First-principles data

We ran MACE-MPA-0 (machine-learned potential) on Mg3 O7 Zn4 (#8) (Cm order with 52% unlike pairs) and found that its relative energy taking the Cm atomic ordering with 48% unlike-species pairs as zero is -0.599 meV/atom.

When In2 Se1 Te1 (#8) is calculated with B3LYP (remark: doubtful: it includes the strain energy of another functional's geometry), the relative energy taking the Cm atomic ordering with 48% unlike-species pairs as zero is 9.691 meV/atom.

We ran MACE-MPA-0 (machine-learned potential) on Al3 As7 Ga4 (#8) (Cm order with 43% unlike pairs) and found that its relative energy taking the Cm atomic ordering with 48% unlike-species pairs as zero is 0.206 meV/atom.